{"formula": "alpha-quartz SiO2", "sg": "No. 154", "case": "B–Ge complex (B(Si)–Ge(Si)), total spin moment of 1 μB in the 0 charge state and 0 μB in the -1 charge state", "xc": "r2SCAN", "remark": "from an extrapolated curve; such values missed their lab check", "relaxation energy (charge 0, from the geometry of charge -1) [eV]": 0.63, "Huang Rhys factor (charge 0, from the geometry of charge -1)": 15}
{"formula": "alpha-Al2O3", "case": "Si-on-Al substitution (Si(Al)), total spin moment of 0 μB in the +1 charge state and 1 μB in the 0 charge state", "xc": "r2SCAN", "remark": "one charge is never the lowest (negative U); from an extrapolated curve; such values missed their lab check", "relaxation energy (charge 0, from the geometry of charge +1) [eV]": 2.09, "Huang Rhys factor (charge 0, from the geometry of charge +1)": 41}
{"formula": "InP", "case": "Rh-on-In substitution (Rh(In)), total spin moment of 0 μB in the +2 charge state and 1 μB in the +1 charge state", "xc": "r2SCAN", "remark": "such values missed their lab check", "relaxation energy (charge +2, from the geometry of charge +1) [eV]": 0.14, "Huang Rhys factor (charge +2, from the geometry of charge +1)": 9.0, "effective phonon energy (charge +2, along the +2/+1 configuration coordinate) [meV]": 13, "relaxation energy (charge +1, from the geometry of charge +2) [eV]": 0.15, "Huang Rhys factor (charge +1, from the geometry of charge +2)": 9.5, "effective phonon energy (charge +1, along the +2/+1 configuration coordinate) [meV]": 14}
{"formula": "HfZrO4", "sg": "Pc", "case": "Cr on Hf's site, net spin 2 μB at charge 0 and 3 μB at charge -1", "xc": "HSE06", "remark": "such values missed their lab check", "relaxation energy (charge 0, from the geometry of charge -1) [eV]": 1.15, "Huang Rhys factor (charge 0, from the geometry of charge -1)": 25, "effective phonon energy (charge 0, along the 0/-1 configuration coordinate) [meV]": 40, "relaxation energy (charge -1, from the geometry of charge 0) [eV]": 1.37, "Huang Rhys factor (charge -1, from the geometry of charge 0)": 33, "effective phonon energy (charge -1, along the 0/-1 configuration coordinate) [meV]": 36}
{"formula": "cubic BN", "sg": "No. 216", "case": "H in an interstitial position (H(i)), M_tot = 1 μ_B at q = 0, M_tot = 0 μ_B at q = -1, metastable state at q = -1", "xc": "HISS", "remark": "such values missed their lab check", "relaxation energy (charge 0, from the geometry of charge -1) [eV]": 1.29, "Huang Rhys factor (charge 0, from the geometry of charge -1)": 10, "effective phonon energy (charge 0, along the 0/-1 configuration coordinate) [meV]": 123, "relaxation energy (charge -1, from the geometry of charge 0) [eV]": 1.16, "Huang Rhys factor (charge -1, from the geometry of charge 0)": 8.5, "effective phonon energy (charge -1, along the 0/-1 configuration coordinate) [meV]": 133}
{"formula": "diamond cubic Si", "sg": "Fd-3m", "case": "Se on Si's site next to interstitial Ni, net spin 0 μB at charge +2 and 1 μB at charge +1", "xc": "HISS", "remark": "such values missed their lab check", "relaxation energy (charge +2, from the geometry of charge +1) [eV]": 0.07, "Huang Rhys factor (charge +2, from the geometry of charge +1)": 3.3, "effective phonon energy (charge +2, along the +2/+1 configuration coordinate) [meV]": 21, "relaxation energy (charge +1, from the geometry of charge +2) [eV]": 0.06, "Huang Rhys factor (charge +1, from the geometry of charge +2)": 3.5, "effective phonon energy (charge +1, along the +2/+1 configuration coordinate) [meV]": 16}
{"formula": "4H-SiC", "sg": "No. 186", "case": "Mg–Si complex (Mg(Si)–Si(C)), Si on h and C on k, m = 2 μB at charge +2, m = 1 μB at charge +1, q = +2 in a metastable configuration", "xc": "r2SCAN", "remark": "it has rearranged away from the named sites; one charge is never the lowest (negative U); such values missed their lab check", "relaxation energy (charge +2, from the geometry of charge +1) [eV]": 0.50, "Huang Rhys factor (charge +2, from the geometry of charge +1)": 15, "effective phonon energy (charge +2, along the +2/+1 configuration coordinate) [meV]": 28, "relaxation energy (charge +1, from the geometry of charge +2) [eV]": 0.69, "Huang Rhys factor (charge +1, from the geometry of charge +2)": 20, "effective phonon energy (charge +1, along the +2/+1 configuration coordinate) [meV]": 32}
{"formula": "monoclinic ZrO2", "case": "Tc-on-Zr substitution (Tc(Zr)), M_tot = 2 μ_B at q = -3, M_tot = 1 μ_B at q = -4, metastable state at q = -4", "xc": "DD-r2SCAN", "remark": "one charge is never the lowest (negative U); the spin is unsure; such values missed their lab check", "relaxation energy (charge -3, from the geometry of charge -4) [eV]": 1.42, "Huang Rhys factor (charge -3, from the geometry of charge -4)": 45, "effective phonon energy (charge -3, along the -3/-4 configuration coordinate) [meV]": 27, "effective phonon energy (charge -4, along the -3/-4 configuration coordinate) [meV]": 27}
{"formula": "cuprite (Cu2O)", "case": "Cl-on-O substitution (Cl(O)), M_tot = 1 μ_B at q = 0, M_tot = 0 μ_B at q = -1, metastable state at q = -1", "xc": "DD-r2SCAN", "remark": "it has rearranged away from the named sites; one charge is never the lowest (negative U); such values missed their lab check", "relaxation energy (charge 0, from the geometry of charge -1) [eV]": 0.28, "Huang Rhys factor (charge 0, from the geometry of charge -1)": 22, "effective phonon energy (charge 0, along the 0/-1 configuration coordinate) [meV]": 11, "relaxation energy (charge -1, from the geometry of charge 0) [eV]": 0.24, "Huang Rhys factor (charge -1, from the geometry of charge 0)": 23, "effective phonon energy (charge -1, along the 0/-1 configuration coordinate) [meV]": 9}
{"formula": "HfO2", "sg": "Pca21", "case": "Si on Hf's site, net spin 1 μB at charge -1 and 0 μB at charge -2", "xc": "r2SCAN", "remark": "such values missed their lab check", "relaxation energy (charge -1, from the geometry of charge -2) [eV]": 1.27, "Huang Rhys factor (charge -1, from the geometry of charge -2)": 30, "effective phonon energy (charge -1, along the -1/-2 configuration coordinate) [meV]": 38, "relaxation energy (charge -2, from the geometry of charge -1) [eV]": 0.93, "Huang Rhys factor (charge -2, from the geometry of charge -1)": 23, "effective phonon energy (charge -2, along the -1/-2 configuration coordinate) [meV]": 33}
{"formula": "sinoite (Si2N2O)", "case": "F-on-O substitution (F(O)), M_tot = 1 μ_B at q = 0, M_tot = 0 μ_B at q = -1, metastable state at q = 0", "xc": "HISS", "remark": "one charge is never the lowest (negative U); it has rearranged away from the named sites; such values missed their lab check", "relaxation energy (charge 0, from the geometry of charge -1) [eV]": 2.45, "relaxation energy (charge -1, from the geometry of charge 0) [eV]": 3.34}
{"formula": "GaN", "case": "Mg–vacancy complex (Mg(Ga)–V(Ga)), M_tot = 2 μ_B at q = 0, M_tot = 3 μ_B at q = -1, metastable state at q = 0", "xc": "HSE06", "remark": "may be a broken-symmetry spin state; the spin is unsure; such values missed their lab check", "relaxation energy (charge 0, from the geometry of charge -1) [eV]": 0.52, "Huang Rhys factor (charge 0, from the geometry of charge -1)": 13, "effective phonon energy (charge 0, along the 0/-1 configuration coordinate) [meV]": 33, "relaxation energy (charge -1, from the geometry of charge 0) [eV]": 0.39, "Huang Rhys factor (charge -1, from the geometry of charge 0)": 10, "effective phonon energy (charge -1, along the 0/-1 configuration coordinate) [meV]": 30}